First-principles data

Task: estimate the hybrid DFT (HSE06) result for Sn2Ge5 [Cm, no. 8].
Answer: DOS within ~0.4 eV of EF 0.039 states/eV per atom

Task: estimate the SOGGA result for Pd_Cu in CuHf4P [P4/mcc, no. 124] (substitution level 1/4) (remark: doubtful: it includes the strain energy of another functional's geometry).
Answer: substitution energy -1.0 eV

Task: estimate the DFT (r2SCAN) result for Ag4Sc5Si [P4/mmm, no. 123].
Answer: DOS within ~0.4 eV of EF 0.872 states/eV per atom

Q: What does DFT (LDA) give for Al5P3As2 (100) [C2, no. 5] (d_slab = 8.8 Å)?
A: The electron affinity (EA) is 4.9 eV.

Task: estimate the r²SCAN+D3(BJ) result for a neutral Sb interstitial in InSb2Se3 [P-3m1] (48-atom cell, from the pure elements) (remark: doubtful).
Answer: defect formation energy 2.6 eV

Q: What does DFT (PBEsol) give for La2FePdO6 [R-3] (remark: not the ground state)?
A: The cell volume per atom is 12 Å³ per atom.

Q: What does DFT (PBEsol) give for Fe4MoV5 [P4/mmm, no. 123] (remark: without LO-TO splitting)?
A: The maximum zone-center phonon frequency (no LO-TO splitting) is 329 cm⁻¹.

Task: estimate the DFT (PBEsol) result for Zn_Li (next to 1 As, 3 Li and 2 Sb) in Li4Cs2AsSb [Pmm2, no. 25] (substitution level 1/16) (remark: doubtful).
Answer: substitution energy 1.2 eV

Q: What does PBEsol+DMFT give for ZnCoFe (110) [I4mm, no. 107] (d_slab = 10.1 Å)?
A: The max. long-lived d moment (PM state) is 2.426 μ_B and the largest instantaneous d-shell moment m_inst is 2.656 μ_B.

Task: estimate the hybrid DFT (HSE06) result for Al2Ga2NP3 (11-20) [R3m, no. 160] (d_slab = 7.3 Å).
Answer: E_surf 0.5 J m⁻²

Q: What does PET-OMAD-S (machine-learned potential) give for CaCuPd3Zn2 [Fmm2]?
A: The transverse elastic wave velocity in the polycrystal is 1.994 km/s and the ΘD (elastic) is 268.0 K.

Task: estimate the DFT (r2SCAN) result for SnIrCa [P31m, no. 157].
Answer: DOS within ~0.4 eV of EF 0.456 states/eV per atom

In experiments on SnBaO3 (Pm-3m), the band gap is 2.99 eV (cubic perovskite, single crystal, 297 K, indirect, optical transmission).
Task: estimate the TASK result for cubic perovskite SnBaO3.
Answer: calculated Eg 2.3 eV

Q: What does DFT (r2SCAN) give for Zn2Pd8Sb [C2/m, no. 12]?
A: The unit cell dimension a is 13.84 angstrom, the lattice parameter b is 4.093 angstrom, the cell parameter along the c axis is 6.127 angstrom, the ρ is 11.01 g/cc, the mean NN distance is 2.596 angstrom and the conventional-cell β is 106.5 degrees.

Task: estimate the hybrid DFT (HSE06) result for CsBH4 [F-43m, no. 216].
Answer: cell volume per atom 17 Å³ per atom

Task: estimate the r²SCAN+D3(BJ) result for Mo2VWSe8 [Cm, no. 8] (remark: doubtful: it includes the strain energy of another functional's geometry).
Answer: mixing energy relative to WV3Se8 and WMo3Se8 in the Cm structure 15.95 meV per atom